Computed values

According to r2SCAN, CuIn<sub>3</sub>Si<sub>2</sub> in Cmcm has a density of 5.94 g/cm³, an energy above competing phases of 73 meV/atom, a cohesive energy of 3.37 eV/atom and a states at Fermi level of 0.29 per eV per atom.
According to r2SCAN, PtGaAlO<sub>5</sub> in P-1 has a density of 7.19 g/cm³, an energy above competing phases of 61 meV/atom and a cohesive energy of 5.15 eV/atom.
According to r2SCAN, ScRuSn<sub>2</sub> in P-3m1 has a density of 7.74 g/cm³, an energy above competing phases of 274 meV/atom, a cohesive energy of 4.43 eV/atom and a states at Fermi level of 0.59 per eV per atom.
At the r2SCAN level, YMg<sub>3</sub>N<sub>3</sub> in R3m shows a density of 3.67 g/cm³, an energy above competing phases of 75 meV/atom and a cohesive energy of 4.52 eV/atom.
At the r2SCAN+rVV10 level, RuO<sub>3</sub> (ruthenium trioxide) in P2<sub>1</sub>/c shows a density of 5.59 g/cm³, an energy above competing phases of 32 meV/atom, a cohesive energy of 4.73 eV/atom and a states at Fermi level of 0.10 per eV per atom.
According to r2SCAN, MnFeB2 in Amm2 has a density of 6.62 g/cm³, an energy above competing phases of -13 meV/atom, a cohesive energy of 5.46 eV/atom and a states at Fermi level of 0.35 per eV per atom.
At the r2SCAN level, Cu<sub>7</sub>O<sub>3</sub>(AsO<sub>4</sub>)F<sub>5</sub> in Fdd2 shows a density of 5.54 g/cm³, an energy above competing phases of 52 meV/atom and a cohesive energy of 3.94 eV/atom.
At the r2SCAN level, FeCo<sub>4</sub>Al in C2/m shows a density of 7.72 g/cm³, an energy above competing phases of 58 meV/atom, a cohesive energy of 4.73 eV/atom and a states at Fermi level of 0.73 per eV per atom.
According to r2SCAN, SrFe<sub>5</sub>P<sub>3</sub> in Cmcm has a density of 5.84 g/cm³, an energy above competing phases of 61 meV/atom, a cohesive energy of 4.41 eV/atom and a states at Fermi level of 0.50 per eV per atom.
At the r2SCAN level, LaAu<sub>2</sub>InO<sub>4</sub> in P-1 shows a density of 9.45 g/cm³, an energy above competing phases of 78 meV/atom, a cohesive energy of 4.83 eV/atom and a states at Fermi level of 0.05 per eV per atom.
According to r2SCAN, Y<sub>2</sub>Pt<sub>3</sub>Si in P2<sub>1</sub>/c has a density of 11.39 g/cm³, an energy above competing phases of 27 meV/atom, a cohesive energy of 6.27 eV/atom and a states at Fermi level of 0.36 per eV per atom.
According to r2SCAN+rVV10, Fe<sub>3</sub>Pd<sub>2</sub>Sb<sub>10</sub> in P2<sub>1</sub>2<sub>1</sub>2 has a density of 8.25 g/cm³, an energy above competing phases of 37 meV/atom, a cohesive energy of 3.56 eV/atom and a states at Fermi level of 0.19 per eV per atom.
According to r2SCAN, TaRh6Sb in I4/mmm has a density of 12.93 g/cm³, an energy above competing phases of 13 meV/atom, a cohesive energy of 5.84 eV/atom and a states at Fermi level of 0.52 per eV per atom.
According to r2SCAN+rVV10, Ti(CO<sub>3</sub>)<sub>2</sub> (titanium(IV) carbonate) in P2<sub>1</sub>/c has a density of 2.92 g/cm³, an energy above competing phases of 28 meV/atom and a cohesive energy of 6.18 eV/atom.
According to r2SCAN, Ga<sub>2</sub>MoO<sub>6</sub> in P6<sub>3</sub>/mmc has a density of 4.64 g/cm³, an energy above competing phases of 137 meV/atom and a cohesive energy of 5.10 eV/atom.
According to r2SCAN, Mo3N4 in Pbcn has a density of 7.64 g/cm³, a cohesive energy of 5.64 eV/atom and a states at Fermi level of 0.051 per eV per atom.
According to r2SCAN, Y<sub>2</sub>MoN<sub>4</sub> in Pnma has a density of 5.28 g/cm³, an energy above competing phases of 8 meV/atom and a cohesive energy of 6.07 eV/atom.
According to BEEF-vdW, Cr3CoGa2 in P4/mmm has a density of 7.65 g/cm³, an energy above competing phases of 70 meV/atom and a states at Fermi level of 0.44 per eV per atom.
According to r2SCAN+rVV10, CoMnSe<sub>3</sub> in Pca2<sub>1</sub> has a density of 6.49 g/cm³, an energy above competing phases of 124 meV/atom, a cohesive energy of 3.78 eV/atom and a states at Fermi level of 0.28 per eV per atom.
At the r2SCAN level, Na<sub>3</sub>Sr<sub>5</sub>Nb<sub>4</sub>V<sub>4</sub>O<sub>24</sub> in C2 shows a density of 5.08 g/cm³, an energy above competing phases of 23 meV/atom, a cohesive energy of 6.06 eV/atom and a states at Fermi level of 0.08 per eV per atom.
According to r2SCAN, YIn2N3 in Pnnm has a density of 6.55 g/cm³, an energy above competing phases of 220 meV/atom and a cohesive energy of 4.38 eV/atom.
According to r2SCAN, Sc<sub>2</sub>ZrO<sub>5</sub> in P-1 (no spin) has a density of 4.37 g/cm³ and a cohesive energy of 7.25 eV/atom.
According to r2SCAN, BaMnSbSe<sub>4</sub> in C2/m has a density of 4.67 g/cm³ and a cohesive energy of 3.61 eV/atom.
At the r2SCAN+rVV10 level, ZnGaSi2P4 in C2 shows a density of 3.46 g/cm³, an energy above competing phases of 92 meV/atom, a cohesive energy of 3.84 eV/atom and a states at Fermi level of 0.10 per eV per atom.
According to r2SCAN, Zn<sub>2</sub>WO<sub>5</sub> in P-1 has a density of 6.36 g/cm³, an energy above competing phases of 57 meV/atom and a cohesive energy of 5.10 eV/atom.
At the r2SCAN+rVV10 level, MgSn<sub>2</sub>Sb<sub>2</sub> in P-3m1 shows a density of 5.86 g/cm³, an energy above competing phases of 89 meV/atom, a cohesive energy of 2.95 eV/atom and a states at Fermi level of 0.21 per eV per atom.
According to r2SCAN+rVV10, PtRh2Se5 in P-1 (no spin) has a density of 8.41 g/cm³, a cohesive energy of 4.36 eV/atom and a states at Fermi level of 0.31 per eV per atom.
At the r2SCAN level, Sr2ZnSiS5 in P21/c shows a density of 3.34 g/cm³, an energy above competing phases of 91 meV/atom and a cohesive energy of 4.27 eV/atom.
In the lab, MgSe (phase not stated) shows a density of 4.21 g/cm³ and a cohesive energy of 662 kJ/mol (heats of formation). At the r2SCAN level, MgSe (magnesium selenide) in Fddd (no spin) shows a density of 2.65 g/cm³ and a cohesive energy of 3.45 eV/atom.
At the r2SCAN level, GeMoO4 in P213 shows a density of 4.02 g/cm³, an energy above competing phases of 177 meV/atom and a cohesive energy of 5.27 eV/atom.
According to r2SCAN, AgGa<sub>2</sub>ZrO<sub>6</sub> in P2<sub>1</sub>/c has a density of 5.74 g/cm³, an energy above competing phases of 172 meV/atom and a cohesive energy of 5.17 eV/atom.
At the r2SCAN level, Cs3RbAu4 in P63/mmc shows a density of 4.55 g/cm³, an energy above competing phases of 134 meV/atom and a cohesive energy of 2.27 eV/atom.